Calculated properties

Q: What does r²SCAN+SOC give for the magnesium nickel phosphide MgNi4P2 (#136)?
A: The DOS near EF (about ±0.4 eV) is 0.512 states/eV per atom.

Task: estimate the HSE06 result for the (100) surface of MnAg3S4 (I-42m) (11.2 Å film).
Answer: DOS near EF (about ±0.2 eV) 0.200 states/eV per atom, spin polarisation near the Fermi level 99.34 % and maximum local spin moment 3.441 μB

Task: estimate the HSE06 result for Cu-site Zn (Zn(Cu)) in yttrium copper selenide YCu3Se3 (#148) (substitution level 1/12).
Answer: theoretical widest DOS gap near the Fermi level EF 1.865 eV and theoretical E_gap (HOMO-LUMO) 0.000 eV
Measurements on undoped YCu3Se3 (trigonal, P-3) find a band gap of 0.88 eV (thermal gap from conductivity).

Q: What does vdW-DF-C09 give for Ti-site W (W(Ti)) in magnesium titanium oxide Mg2TiO4 (#91) (substitution level 1/4)?
A: The net magnetic moment of the simulation cell (spin only) is 2 μB and the maximum local spin moment is 1.046 μB.

Task: estimate the PBEsol result for S-site N (N(S)) in Sr2Fe3O3S2 (#55) (substitution level 1/8).
Answer: DOS near EF (about ±0.4 eV) 0.543 states/eV per atom, spin polarisation near the Fermi level -46.94 %, net magnetic moment of the simulation cell (spin only) 42.45 μB and maximum local spin moment 3.179 μB

Q: What does r²SCAN give for the cesium rubidium gadolinium selenide CsRb3Gd4Se8 (#166)?
A: The net magnetic moment μ is 1.8 Bohr magnetons per atom.

Q: What does r²SCAN give for the (110) surface of ErPtSb (F-43m) (4.6 Å film)?
A: The net magnetic moment μ is 1.0 Bohr magnetons per atom.

Task: estimate the r²SCAN+rVV10 result for Ti2FePtSb2 (I-42d).
Answer: theoretical Eg 1.1 eV

Task: estimate the optB86b-vdW result for a (010) slab of Sr2GeO4 (#70) (10.4 Å thick) (remark: doubtful: it includes the strain energy of another functional's geometry).
Answer: surface energy γ 1.1 J m-2

Q: What does HSE06 give for Cu8AgPd5In6Sn4 (#6) (remark: doubtful: it includes the strain energy of another functional's geometry)?
A: The ΔHf is -0.1 eV/atom.

Q: What does PBEsol give for a (001) slab of Hf-Co-Ni compound Hf2CoNi6 (with a thickness of about 12 Å, orientation given in the ordered crystal's own axes)?
A: The DOS near EF (about ±0.2 eV) is 1.115 states/eV per atom, the spin polarisation near the Fermi level is -23.29 % and the maximum local spin moment is 0.719 μB.

Task: estimate the HSE12s result for a neutral Hg interstitial (Hg(i)) in beta-Hg (pure-element reservoirs, 32-atom supercell) (remark: doubtful: it includes the strain energy of another functional's geometry).
Answer: E_f 1.0 eV

Task: estimate the PBEsol result for Mo7Ag (C2/m).
Answer: DOS near EF (about ±0.4 eV) 0.726 states/eV per atom

Q: What does r²SCAN give for B-site P (P(B)) in β-WB (#63) (12.5% P-doped)?
A: The a-axis length is 3.156 Å, the b-axis length is 8.564 Å, the lattice parameter c is 3.196 Å, the ⟨dNN⟩ (dopant site, 2-fold coordination) is 2.145 Å and the atomic volume change ΔΩ/Ω0 is 4.374 %.

Task: estimate the HSE06 result for ordered Cs0.6Rb0.4I (#12).
Answer: V/N 56 Å³ per atom

Task: estimate the PBEsol result for a neutral In vacancy (next to 3 Gd and 6 Mg) in MgGdIn (P-62m) (27-atom cell).
Answer: net magnetic moment of the simulation cell (spin only) 64.6 μB and maximum local spin moment 7.089 μB

Q: What does HSE06 give for P-site Sn (Sn(P)) in In2Al2PAs3 (#115) (substitution level 1/4)?
A: The theoretical E_gap (HOMO-LUMO) is 0.000 eV.

Task: estimate the PBEsol result for the (001) surface of Co4Ni (C2/m) (10.5 Å film).
Answer: DOS near EF (about ±0.2 eV) 1.285 states/eV per atom, spin polarisation near the Fermi level -75.43 % and maximum local spin moment 1.837 μB

Task: estimate the HSE06 result for Ni-site Mg (Mg(Ni)) in beta1-Ni3Si (substitution level 1/24).
Answer: substitution energy 0.4 eV

Q: What does vdW-DF3-opt2 give for the (100) surface of NbMo (P4/nmm) (4.5 Å film)?
A: The theoretical Eg is 0.0 eV.

Q: What does N12 give for Hf substituting for Sc (site 2 of 5) in Mg3Sc12Zr (P4/mmm) (1 in 24)?
A: The DOS near EF (about ±0.4 eV) is 1.667 states/eV per atom.

Q: What does r²SCAN0 give for Hg-site Ca (Ca(Hg)) in mercury telluride HgTe (#154) (substitution level 1/12)?
A: The theoretical widest DOS gap near the Fermi level EF is 1.885 eV and the theoretical E_gap (HOMO-LUMO) is 1.885 eV.
Measurements on undoped HgTe (zincblende, F-43m) find a band gap of 0.0 eV (298 K, zero-gap, direct).

Q: What does MS1 give for a neutral interstitial O atom (O(i)) in In8Te3Se4S (#6) (pure-element reservoirs, 32-atom supercell) (remark: doubtful: it includes the strain energy of another functional's geometry)?
A: The E_f is -1.6 eV.

Task: estimate the r²SCAN result for the rubidium silver gold selenide RbAg2AuSe2 (#12).
Answer: theoretical Eg 1.8 eV